| formula | symmetry | method | volume [Å³ per atom] |
|---|---|---|---|
| C₁₄H₃₈N₈NiO₁₂ | P-1 | r2SCAN+rVV10 | 8.0 |